Al2TeSeAt2 (P-1, triclinic)
functional: optB86b-vdW
remark: doubtful: it includes the strain energy of another functional's geometry
E_mix (ref. AlSeAt and AlTeAt, both C2/m): 3.342 meV atom⁻¹